RPBE//rev-vdW-DF2 run on Ru(OH)F4(a) → RuF4(a) + OH(a) on the ruthenium (0001) surface finished: activation barrier from the adsorbed reactant = 0.46 eV
r2SCAN+rVV10//rev-vdW-DF2 run on the reaction MoO2Br2* → MoOBr2* + O* on Mo(110) precovered with 7.1 NH per nm², 1.12 nm² cell (remark: the same calculation in rev-vdW-DF2 missed its lab check on clean surfaces' barriers; the layer rearranges into a higher form than its reference, and a lower one may exist; the layer has a lower arrangement that the search missed; the search may have missed a lower arrangement of the layer) finished: activation barrier from the adsorbed reactant = 0.48 eV